Calculated properties

tetragonal Zn<sub>2</sub>SiS<sub>4</sub> (space group I-42m) by r2SCAN+rVV10 -> net spin moment 0.00 Bohr magnetons per atom
orthorhombic Ta<sub>2</sub>C (space group Pbcn) by DFT-r2SCAN -> net spin moment 0.00 Bohr magnetons per atom
monoclinic Cd<sub>2</sub>Ta<sub>2</sub>O<sub>7</sub> (space group C2/m) by DFT-r2SCAN -> net spin moment 0.00 Bohr magnetons per atom
Ti6Si2B (space group P-62m) by DFT-r2SCAN -> net spin moment 0.00 Bohr magnetons per atom
AuSi (space group Imma) by DFT-r2SCAN -> net spin moment 0.00 Bohr magnetons per atom
tetragonal Ag<sub>8</sub>Cu<sub>8</sub>Hg<sub>8</sub>MnGe<sub>7</sub>S<sub>32</sub> (space group I-4) by DFT-r2SCAN -> net spin moment 0.05 Bohr magnetons per atom
monoclinic Fe<sub>7</sub>Al<sub>3</sub> (space group C2/m) by DFT-r2SCAN -> net spin moment 1.72 Bohr magnetons per atom
Ba2NiSi3 (space group P-62m) by DFT-r2SCAN -> net spin moment 0.00 Bohr magnetons per atom
cubic Ag<sub>3</sub>Sn<sub>2</sub>Ge<sub>3</sub>P<sub>6</sub> (space group I-43m) by DFT-r2SCAN -> net spin moment 0.00 Bohr magnetons per atom
pyrochlore Hg<sub>2</sub>Ru<sub>2</sub>O<sub>7</sub> by DFT-r2SCAN -> net spin moment 0.00 Bohr magnetons per atom
gugiaite (Ca<sub>2</sub>BeSi<sub>2</sub>O<sub>7</sub>) by DFT-r2SCAN -> net spin moment 0.00 Bohr magnetons per atom
triclinic Cd<sub>3</sub>Bi<sub>4</sub>Sb<sub>2</sub> (space group P-1) by r2SCAN+rVV10 -> net spin moment 0.00 Bohr magnetons per atom